Simulation summary

Vac$_\text{O}$-Vac$_\text{O}$ in wurtzite ZnO [P6$_{3}$mc] (charge +1, spin 1/2, about C1 symmetry, nucleus: Zn with 3 O at 1.94 to 1.95 Å, with the most spin) was studied in r2SCAN on HSE06 geometries (remark: this charge is never the stable one), where its ⁶⁷Zn quadrupolar coupling constant C$_{Q}$ equals 38.2 MHz and its spin density integrated over the atom's Voronoi cell equals 0.175 electrons.
Li$_\text{Zn}$-N$_\text{O}$ in InGaZnO$_{4}$ [P2/m] (Ga and Zn ordered in rows, charge -1, spin 1/2, on the O site with 2 Ga and 2 Zn at a mean 2.03 Å, about Cs symmetry, nucleus: Zn with 1 N at 1.96 Å and 3 O at 1.98 to 2.05 Å, 1.96 Å from the atom with the most spin) was studied in hybrid DFT (HSE06), where its ⁶⁷Zn quadrupolar coupling constant C$_{Q}$ equals -16.5 MHz, its electric field gradient asymmetry parameter equals 0.27, its spin density integrated over the atom's Voronoi cell equals 0.003 electrons, its PAW-sphere s spin population of the atom equals -0.007 electrons, its net p-electron spin within the atom's projector augmented-wave sphere equals -0.006 electrons and its d-projected spin magnetization within the atom's PAW sphere equals 0.012 electrons.
Within PBEsol on HSE06 geometries, N on Si's site next to Zn on Si's site in diamond cubic Si [Fd-3m] (charge 0, spin 1/2, about Cs symmetry, nucleus: Zn with 3 Si at 2.39 to 2.48 Å and 1 N at 2.40 Å, part of the defect, 2.48 Å from the atom with the most spin) is found to have a ⁶⁷Zn quadrupolar coupling constant C$_{Q}$ of -27.2 MHz and a spin density integrated over the atom's Voronoi cell of 0.082 electrons.